Calculated properties

Ga₂TeS [P6₃mc, No. 186], +0.8% equibiaxial strain in (0001)
functional: rVV10
remark: without LO-TO splitting
highest phonon wavenumber at q = 0 (without LO–TO splitting): 281 cm⁻¹

KMgCuSe₂ [P2/c, No. 13], P = 6 GPa
functional: GGA-PBEsol
remark: without LO-TO splitting
highest phonon wavenumber at q = 0 (without LO–TO splitting): 399 cm⁻¹

CdHgZn₂Se₄ [P3m1, No. 156], under +2.25% shear between [112̄0] and [11̄00]
functional: r2SCAN meta-GGA
remark: without LO-TO splitting
highest phonon wavenumber at q = 0 (without LO–TO splitting): 226 cm⁻¹

CsLiMgO₂ [C2/m, No. 12]
functional: GGA-PBEsol
remark: without LO-TO splitting
highest phonon wavenumber at q = 0 (without LO–TO splitting): 578 cm⁻¹